With r²SCAN, we obtain for Hf₂NPd (Cmcm, no. 63) a density of electronic states g(E) within roughly 0.2 eV on either side of the Fermi level of 0.607 states/eV per atom.

Calculations on AgCo (P4/nmm, no. 129) (on the lattice of CoPt) with LDA yield a m_L (most magnetic element) of 0.060 μ_B.

With r²SCAN, we obtain for Ag₆Ir (I4/mmm, no. 139) a density of electronic states g(E) within roughly 0.2 eV on either side of the Fermi level of 0.550 states/eV per atom.

With PBEsol+SOC, we obtain for CsIrF6 (R-3m) (+0.75% uniaxial strain along [0001]) a max. atomic spin moment m_s of 0.691 μ_B and a magnitude of the largest atomic orbital magnetic moment of 0.267 μ_B.